| Compound | Space group | System | Functional | Remark | Result | expt. |
|---|---|---|---|---|---|---|
| orthorhombic GaIn4Sb5 | Imm2, no. 44 | - | PET-OMAD-S (machine-learned potential) | - | formation energy per atom -0.1 eV/atom | - |
| tetragonal SrAg2Si2 | I4/mmm, no. 139 | neutral vacancy on the Si sublattice, 25 atoms/cell | r2SCAN+SOC | - | DOS within ~0.4 eV of EF 0.332 states/eV per atom | - |
| o-HfO2 (100) surface | Pca2_1, no. 29 | d_slab = 5.2 Å | DFT-PBE | - | electron affinity (EA) 3.2 eV | HfO2 (phase not stated): electron affinity 2.7 eV |
| tetragonal PbSi2Ge3 (100) surface | I-4m2, no. 119 | d_slab = 8.2 Å | DFT-PBE | - | calculated Eg 0.0 eV | - |
| hexagonal Fe3Sn (0001) surface | P6_3/mmc, no. 194 | d_slab = 4.3 Å | WC | - | magnetic moment 1.9 μB/atom | - |
| cubic Si3As4 | P-43m, no. 215 | - | PBE+D3(BJ) | - | formation energy per atom 0.0 eV/atom | - |
| GaAlN2 | Pmc21 | Fe substituting for Ga, 1 in 8 | DFT-PBE | - | calculated largest Eg near the Fermi energy 1.136 eV; calculated energy gap between occupied and unoccupied states 1.136 eV | - |
| zinc-blende SiGe (110) surface | F-43m, no. 216 | 4.0 Å slab, dangling bonds saturated with H | DFT-PBE | - | electron affinity (EA) 2.9 eV | - |
| ferroelectric LiNbO3 | - | - | DFT-r2SCAN | - | lattice parameter along the a axis 5.130 Å; lattice constant c 13.89 Å; theoretical density 4.654 g cm⁻³; mean distance to the closest neighbouring atom 1.913 Å; minimum interatomic distance 1.879 Å | a = 5.148, c = 13.863 Å (297 K), density 4.64 g/cm³ (298 K) |
| ZrSSe | P-3m1 | - | r2SCAN+rVV10 | doubtful | DOS within ~0.2 eV of EF 0.111 states/eV per atom | - |
| WMo | Cmmm | (100) surface, 9.4 Å film | DFT-PBEsol | - | work function 4.1 eV | - |
| tetragonal Na2Au | I4/mcm, no. 140 | - | PBE+D4 | - | DOS within ~0.2 eV of EF 0.301 states/eV per atom | - |
| tiemannite (HgSe) | - | - | DFT-PBEsol | - | lattice parameter along the a axis 6.140 Å | a = 6.085 Å (zincblende, 300 K) |
| trigonal CsRbPb2Sn2O7 | P3, no. 143 | - | DFT-PBEsol | - | average electron effective mass 0.92 m_e | - |
| CuAu-ordered Ga2SbAs | P-4m2, no. 115 | - | DFT (LDA) | - | mean atomic volume 25 Å³/atom | - |
| Ca2NH | P-3m1 | (10-10) surface, 6.0 Å film | DFT-PBEsol | - | surface formation energy 0.5 J m-2 | - |
| rhombohedral LaAsI6 | R3, no. 146 | - | PET-OMat-S+D3(BJ) (machine-learned potential) | - | mean atomic volume 41 Å³/atom | - |
| Bi3Sb3Se8S | - | sheet | PBE+D3(BJ) | - | average electron effective mass 0.13 m_e | - |
| orthorhombic Ba2ScTaO6 | Amm2, no. 38 | P on the O site (next to 2 Ta), 16.7% P-doped | RPBE | - | total spin magnetic moment of the cell 1 Bohr magnetons; max. atomic spin moment ms 0.323 Bohr magnetons | - |
| trigonal HfSnS4 | P3m1, no. 156 | Cl on the S site (site 2 of 4), 1 of 16 replaced | PBE+D3(BJ) | - | substitution energy E_sub -0.2 eV | - |
| Au4Pb2AsP2Sb | Cm | - | PET-MAD-S 1.6 (machine-learned potential) | - | mean atomic volume 24 Å³/atom | - |
| GaSb (110) surface | - | d_slab = 8.8 Å | rev-vdW-DF2 | - | electron affinity (EA) 4.2 eV | electron affinity 4.06 eV (single crystal, (110) face, photoelectric threshold minus gap) |
| monoclinic Sc4InGa3N8 | P2/m, no. 10 | - | PET-OMAD-S (machine-learned potential) | - | formation energy per atom -1.0 eV/atom | - |
| rhombohedral NaTaO3 | R3c, no. 161 | - | DFT (LDA) | doubtful | mean distance to the closest neighbouring atom 2.021 Å | - |